Simulation summary

* Co1 Fe2 Ni2 (space group I4mm): PBEsol (remark: doubtful) net magnetization 1.51 μB per atom